DFT results

Crystal  Space group  Case  Method  Result
cubic titanium trialuminide  -  Sn_Al, site fraction 1/24  MS-PBEl  electronic density of states near the Fermi level (within about 0.4 eV) 0.545 states/eV per atom
CaCoGa4  Pmma  -  HSE06  electronic density of states near the Fermi level (within about 0.4 eV) 0.237 states/eV per atom
tetragonal Ru2CoAl3  P4/mmm  V_Al⁰ (8-fold site), 24-atom supercell  PBEsol  electronic density of states near the Fermi level (within about 0.4 eV) 0.859 states/eV per atom
monoclinic Zr3Nb2N5  C2/m  H_i⁰, 30-atom supercell  HSE06  electronic density of states near the Fermi level (within about 0.4 eV) 0.230 states/eV per atom
monoclinic Hf3Co4Ge4  C2/m  -  r2SCAN+SOC  electronic density of states near the Fermi level (within about 0.4 eV) 0.627 states/eV per atom
hexagonal ScCu3Ga2  P6_3/mmc  -  r2SCAN  electronic density of states near the Fermi level (within about 0.4 eV) 0.335 states/eV per atom
La2Ru3RhGe4  P-4m2  neutral Ge vacancy (next to 1 Ge, 2 Rh and 2 Ru), 30-atom cell  r2SCAN  electronic density of states near the Fermi level (within about 0.4 eV) 0.528 states/eV per atom
monoclinic HfNb2Te6  C2/m  -  r2SCAN+D3(BJ)  electronic density of states near the Fermi level (within about 0.4 eV) 0.529 states/eV per atom
monoclinic Hf2Ta2Se7Te  Pm  -  optB88-vdW  electronic density of states near the Fermi level (within about 0.4 eV) 0.376 states/eV per atom
orthorhombic Ta5B2Si  Fmmm  In_Si, site fraction 1/4  r2SCAN  electronic density of states near the Fermi level (within about 0.4 eV) 0.344 states/eV per atom
Fe2Co5Ni5  C2/m  neutral H interstitial, 36-atom cell  PBEsol  electronic density of states near the Fermi level (within about 0.4 eV) 1.029 states/eV per atom; spin polarisation near the Fermi level -55.44 %; total magnetic moment per cell 49.09 μ_B; maximum local spin moment 2.663 μ_B
cubic Fe13Ge3  Pm-3m  -  WC  electronic density of states near the Fermi level (within about 0.4 eV) 0.985 states/eV per atom; spin polarisation near the Fermi level 4.66 %; maximum local spin moment 2.366 μ_B
cubic NbMnFeAl  F-43m  Ta_Nb, site fraction 1/8  mBEEF  electronic density of states near the Fermi level (within about 0.4 eV) 0.612 states/eV per atom; spin polarisation near the Fermi level -26.34 %; total magnetic moment per cell 39.75 μ_B; maximum local spin moment 3.495 μ_B
monoclinic FeCoPt2Ni3  P2/m  -  PBEsol  electronic density of states near the Fermi level (within about 0.4 eV) 1.181 states/eV per atom; spin polarisation near the Fermi level -58.44 %; maximum local spin moment 2.844 μ_B; energy relative to the composition-weighted average of Co2Pt2Ni3 and Fe2Pt2Ni3 in their R-3m forms -9.923 meV per atom
Mg2LaSi2  P4/mmm  -  HISS  electronic density of states near the Fermi level (within about 0.4 eV) 0.263 states/eV per atom
tetragonal Ag4SnSe5  I4/m  Se_Ag⁰, 40-atom supercell  LDA  electronic density of states near the Fermi level (within about 0.4 eV) 0.435 states/eV per atom